Calculated properties

[DFT (PBEsol)] Cu2Ga2S3Se [C2]: hole mass (harmonic mean over directions) = 0.261 m_e
[DFT (PBEsol)] skutterudite IrP3 [Im-3]: bulk modulus = 186 GPa
[DFT (PBEsol)] delta-TiN: bulk modulus = 302 GPa [measured: bulk modulus 277 GPa]
[PET-OMat-S (machine-learned potential)] ordered TiGa0.5Al0.5 [Cmmm], [010] axis strained uniaxially by -0.75% (remark: without LO-TO splitting): top optical phonon = 326 cm⁻¹
[DFT (PBE)] La2Nb2O9 [C2/m]: volume = 15.1 Å³ per atom
[LAK] WVSe4 [P-6m2], [1-100] axis strained uniaxially by -1.5%: net moment = 0.16 μB per atom
[r2SCAN meta-GGA] Heusler TiNi2Ga [Fm-3m], on the lattice of TiNi2Al: density of states within about 0.2 eV of the Fermi level = 0.796 states/eV per atom, mean Fermi velocity = 3.022 10⁵ m/s, largest spin moment on one atom = 0.000 μB
[DFT (PBEsol)] BaSrZr2O6 [Fm-3m], P = 4 GPa: volume = 14.1 Å³ per atom